First-principles data

Task: estimate the r2SCAN result for MnFe₃Co₃Pt (No. 25).
Answer: lattice constant a 2.857 angstrom, b lattice parameter 4.169 angstrom, unit-cell parameter c 8.258 angstrom, calculated density 10.04 g/cm^3, mean NN distance 2.466 angstrom and distance from cobalt to the closest atom in its first coordination shell 2.357 angstrom

Task: estimate the TM result for Zr₃TiO₈ (No. 215) (at 2.5 GPa).
Answer: atomic volume 10.8 Å³ per atom

Q: What does PBEsol give for LaNi₂In (No. 166)?
A: The E_form is -0.37 eV atom⁻¹.

Task: estimate the r2SCAN result for Cu₂ZnGaTe₄ (No. 82) (+1% uniaxial strain along [100], other dimensions held).
Answer: mean NN distance 2.582 angstrom, distance from zinc to the closest atom in its first coordination shell 2.643 angstrom and longest Zn bond length in the first coordination shell 2.645 angstrom